Calculations on Sc2Te3 (scandium sesquitelluride) in #167 with r²SCAN yield a theoretical band gap E_g of 0.66 eV.